First-principles data

## wurtzite ZnO [P63mc], N on O's site next to Na on Zn's site, charge +2, C1 symmetry, local vibrational mode: the highest of 2, mainly a stretch of O-N
r²SCAN results
remark: its lab check passed, but had no case like this
wave number within the harmonic approximation: 1440 1/cm
localised-mode wavenumber in the harmonic approximation for ¹⁵N rather than ¹⁴N on the defect's N site: 1414 1/cm
harmonic frequency ω with an O atom 1.26 Å away from the defect's N labeled as ¹⁸O instead of ¹⁶O: 1403 1/cm

## iodine-passivated Ge(100)-2×1 surface with one iodine atom on each dimer atom, etch step (*Ge)2(*GeI)GeI + HCl(g) → (*Ge)2GeICl + *GeHI (HCl breaking the Ge-Ge dimer bond), supercell cross-section 1.28 nm²
rev-vdW-DF2//r²SCAN+rVV10 results
remark: r2SCAN+rVV10 missed its lab check on barriers
E(TS) − E(adsorbed reactants): 1.90 eV
barrier height relative to the separated reactants: 1.72 eV
reverse activation energy: 0.82 eV

## bare α-Al2O3(1-102), etch step *AlF2 + HF(g) → *AlF2-F + H (on 1 O), where F is shared with Al (HF splitting its H-F bond; once the site has reacted with 2 HF), 1.22 nm² cell
r²SCAN+rVV10 results
remark: charges from the smooth valence density
net charge of the gas-derived atoms from Bader analysis of the adsorbed product state: -0.21 e

## amorphous In-Zn oxide (In:Zn = 2:1), In atom (bonded to 5 O and 1 H; to 5 O without the defect; 2.08 Å from the defect) at interstitial H (charge -1; as H on metal; nearest metals In at 1.8 Å, In at 2.1 Å, In at 2.4 Å, Zn at 3.0 Å and Zn at 3.1 Å)
LAK on r²SCAN geometries results
remark: such values missed their lab check, which had only other elements; a learned potential made the glass; usually not the lowest form at this charge
¹¹⁵In NQCC (C_Q): 365 MHz